Calculated properties

harmonic transition-state theory on RPBE//rev-vdW-DF2 predicts that NH2* → NH* + H* on Mo(110) precovered with 12.5 × 10¹⁴ NH cm⁻² (supercell area of 1.12 nm²) (remark: the barrier may be too high, as the path starts above the reactants' lowest state) has a log10 of the rate constant of the forward reaction in s⁻¹ at 200 °C of 2.3, a log10 of the rate constant of the forward reaction in s⁻¹ at 300 °C of 4.2 and a log10 of the rate constant of the forward reaction in s⁻¹ at 400 °C of 5.6.
harmonic transition-state theory on optB88-vdW//rev-vdW-DF2 gives the reaction Ru(acac)(CO)2* → Ru(acac)(CO)* + CO* on Ru(10-15) (acac: acetylacetonate) (remark: the same calculation in rev-vdW-DF2 missed its lab check on barriers; the barrier may be too low, as DFT didn't follow the whole path) a log10 of the rate constant of the forward reaction in s⁻¹ at 200 °C of 8.1, a log10 of the rate constant of the forward reaction in s⁻¹ at 300 °C of 8.6, a log10 of the rate constant of the forward reaction in s⁻¹ at 400 °C of 9.0 and a log10 of the reverse rate constant in s⁻¹ at 300 °C, per site at unit coverages of 5.4.